Q: What does LAK on r²SCAN geometries give for an O atom (bonded to 1 In and 2 Ga; 2.94 Å from the defect) at interstitial H (charge -1; as a hydroxyl; nearest metals Ga at 2.4 Å, Zn at 2.5 Å, Ga at 2.6 Å, Zn at 2.6 Å and Zn at 3.0 Å) in low-density a-InGaZnO4 model with ρ = 5.24 g·cm⁻³ (remark: such values missed their lab check; a learned potential made the glass; metals trap two of the electrons, and in HSE06 such forms are almost never as stable as charge +1; includes a lasting rearrangement of the glass)?
A: The NQCC C_Q for ¹⁷O is 4.42 MHz.

Task: estimate the LAK on r²SCAN geometries result for an O atom (neighbours Zn at 1.96 Å (which has 4 O), Zn at 2.03 Å (4 O), In at 2.05 Å (5 O), In at 2.42 Å (3 O); 3.21 Å from the defect) at an O vacancy holding one H (charge -1; as H on metal; the missing O was bonded to 1 In and 3 Zn; nearest metals Zn at 1.8 Å, Zn at 2.1 Å, In at 2.2 Å, Zn at 2.4 Å and Zn at 3.3 Å) in In-Zn-O in the amorphous phase (In:Zn at. ratio 1:1) (remark: such values missed their lab check; a learned potential made the glass; it may ionize in a larger cell; metals trap two of the electrons, and in HSE06 such forms are almost never as stable as charge +1; the sign means little, as η is near 1).
Answer: NQCC C_Q for ¹⁷O 2.40 MHz and EFG asymmetry parameter η 0.91

Task: estimate the r2SCAN result for an O atom (bonded to 3 In and 1 Zn; 3.52 Å from the defect) at an O vacancy (charge +2; the missing O was bonded to 3 In and 1 Zn; nearest metals Zn at 2.1 Å, In at 2.2 Å, In at 2.3 Å, In at 2.3 Å and Ga at 3.4 Å) in a-In–Ga–Zn–O with cation ratio In:Ga:Zn = 10:1:1 (remark: such values missed their lab check; a learned potential made the glass).
Answer: NQCC C_Q for ¹⁷O 3.28 MHz and EFG asymmetry parameter η 0.69

Task: estimate the LAK on r²SCAN geometries result for an O atom (of a hydroxyl; neighbours Zn at 1.94 Å (which has 4 O), Zn at 2.08 Å (4 O), Zn at 2.12 Å (4 O); H at 0.967 Å; 0.97 Å from the defect) at interstitial H (charge +1; as a hydroxyl; nearest metals Zn at 2.4 Å, Zn at 2.6 Å, Zn at 2.6 Å, Zn at 2.6 Å and Zn at 2.7 Å) in Ga-Zn-O in the amorphous phase (Ga:Zn at. ratio 1:5) (remark: such values missed their lab check; a learned potential made the glass).
Answer: NQCC C_Q for ¹⁷O -6.65 MHz and EFG asymmetry parameter η 0.57